## AuSbTeSe (P3m1, #156)
r2SCAN+rVV10 results
density: 7.77 g/cm³
cohesive energy: 2.99 eV/atom

## Ti2SiO6 (Pnma, #62)
r2SCAN+rVV10 results
density: 3.77 g/cm³
energy above competing phases: 66 meV/atom
cohesive energy: 6.73 eV/atom

## platinum indium silicide (PtInSi2) (P2_1/m, #11)
r2SCAN meta-GGA results
density: 8.02 g/cm³
energy above competing phases: 52 meV/atom
cohesive energy: 4.70 eV/atom
states at Fermi level: 0.26 per eV per atom

## AlNbIrTe5 (P63mc)
r2SCAN+rVV10 results
density: 7.15 g/cm³
energy above competing phases: 118 meV/atom
cohesive energy: 4.22 eV/atom
states at Fermi level: 0.38 per eV per atom

## CaLa3Mg5 (P4/nmm)
r2SCAN meta-GGA results
density: 3.51 g/cm³
energy above competing phases: 17 meV/atom
cohesive energy: 2.61 eV/atom
states at Fermi level: 0.83 per eV per atom

## Th-Co-In compound Th2Co2In (P4/mbm, #127)
r2SCAN meta-GGA results
density: 11.15 g/cm³
energy above competing phases: 42 meV/atom
cohesive energy: 4.99 eV/atom
states at Fermi level: 0.78 per eV per atom

## Mn6AlVO16 (Fmmm)
r2SCAN+U results
density: 4.96 g/cm³
energy above competing phases: 23 meV/atom

## Sr2CuNiCoFeN4 (Pccm, #49)
r2SCAN meta-GGA results
density: 6.05 g/cm³
energy above competing phases: 124 meV/atom
cohesive energy: 4.39 eV/atom
states at Fermi level: 0.11 per eV per atom